Simulation summary

With DFT-PBEsol, we obtain for the calcium molybdenum carbide CaMo$_2$C$_3$ (space group P6$_3$/mmc) a V/N of 11 Å³ per atom.